SnGeO4 (I-4m2); MACE-MPA-0 (machine-learned potential); VRH shear modulus G 61.83 GPa; Young's modulus E in the Hill approximation 162.8 GPa; elastic stiffness c11 268.3 GPa; elastic stiffness c12 76.23 GPa; elastic stiffness c13 112.0 GPa; elastic stiffness c33 199.1 GPa
monoclinic CoGe (C2/m); PBE; DOS within ~0.2 eV of E_F 0.558 states/eV per atom
Mg5Zn3S8 (R3m), at 2.5 GPa; MACE-MPA-0 (machine-learned potential); cell volume per atom 17.0 Å³ per atom
layered NbLiO2, ε_biax = +3% in the (0001) plane; r²SCAN; conduction-band effective mass 0.72 m_0